Simulation summary

1. UNCl(1 0 0) slab (P4/nmm), 11.4 Å thick film: DFT (r2SCAN) largest local spin magnetic moment μ_spin 2.059 Bohr magnetons
2. Fe2CoPtNi2 (P4mm): DFT (PBEsol) lowest ω_opt(Γ) (< 0 if imaginary) 79.20 1/cm
3. BaSrBiAt (R3m): DFT (r2SCAN) hole conductivity effective mass (directional harmonic mean) 0.478 m₀
4. Y3PbC (Pm-3m), substitutional Bi on the Pb site (BiPb), 1/8 substitution: DFT-LDA (remark: doubtful: it includes the strain energy of another functional's geometry) substitutional energy 0.0 eV
5. BaCu2GeS4 (P3121), neutral H interstitial (H(i)), 24-atom host supercell: DFT (r2SCAN) largest displacement magnitude among host-lattice atoms 1.012 Å
6. LaMnRuP2(1 0 0) slab (I-4m2), 4.0 Å thick film: DFT (r2SCAN) (remark: doubtful: it includes the strain energy of another functional's geometry) γ_surf 1.6 J/m²
7. Ba5SrLa2In8 (I4/mmm): WC (remark: doubtful: it includes the strain energy of another functional's geometry) alloy formation enthalpy from the P4/mmm parent compounds Sr3LaIn4 and Ba3LaIn4 -4.308 meV per atom
8. Cs2PdSe2 (Pbam): DFT (r2SCAN) elastic-constant Debye temperature TD 150.4 K